Formula	Space group	System	Functional	Remark	Result
NiSi	Pnma	dissolved Co, rich limits set by the pure elements or spontaneous vacancies, ignoring other compounds	r²SCAN	not checked against measurements	Q_int (equilibrium, Ni-rich, from the most stable site) 3.25 eV; Q_int (equilibrium, Si-rich, from the most stable site) 4.20 eV
Ta₂Se	#129	r2SCAN structure	HSE06 + Boltzmann transport with a constant mean free path	not checked against measurements; without dispersion, so weakly bound layers or chains may lie too far apart	transverse orbital magnetoresistance Δρ/ρ at Bλ = 100 T nm (averaged over three axes) 2.3 %; transverse orbital magnetoresistance Δρ/ρ at Bλ = 1000 T nm (averaged over three axes) 74 %; orbital magnetoresistance with field parallel to current (average of three axes, B times mean free path = 100 T nm) 0.75 %; orbital magnetoresistance with field parallel to current (average of three axes, B times mean free path = 1000 T nm) 20 %
the aqueous oxidation of the Si-Si bond of Si(SiH3)F2-SiH3 (a cluster model of silicon) by H2O2 with HCl	-	3 further explicit waters, etchant at 1 mol/L, its parts already together, multistep oxidation	PBE0-D3(BJ)/SMD//B3LYP-D4	this method missed its lab check; in ωB97M-V/SMD it lies below a neighboring minimum, so is no barrier from that side	first transition-state free energy with respect to infinitely separated reactants (silicon–oxygen bond formation and hydrogen transfer, 25 °C) 49.2 kJ/mol
scission of surface-bound RuCl(CO) into surface-bound RuCl and CO on Ru(0001)	-	-	rev-vdW-DF2	this method puts whole depositions too far uphill	reaction energy E_rxn, non-interacting separate adsorbates 0.06 eV